crystal & symmetry & case & method & density of states within about 0.4 eV of the Fermi level [states/eV per atom] \\
\hline
NbMoSi2C4 & P3m1 & - & HSE03 & 0.366 \\
2H-TaSe$_2$ & - & - & mBEEF & 0.638 \\
hexagonal PtTi$_3$C$_2$ & P6$_3$/mmc, No. 194 & V$_{C}^{0}$, 48-site supercell & HISS & 0.373 \\
HfTaGe & I4/mmm & Zn substituting for Ge, 1 in 10 & HSE & 0.413 \\